Simulation summary

We ran LAK on r2SCAN geometries on a Zn atom (bonded to 4 O; 3.21 Å from the defect) at interstitial H (charge -1; as H on metal; nearest metals Zn at 1.7 Å, In at 2.0 Å, Ga at 2.4 Å, Zn at 3.0 Å and Ga at 3.1 Å) in amorphous InGaZnO4 (cooled at 3 K/ps) (remark: such values missed their lab check; a learned potential made the glass; usually not the lowest form at this charge) and found that its ⁶⁷Zn NMR quadrupolar coupling parameter C_Q is 12.6 MHz.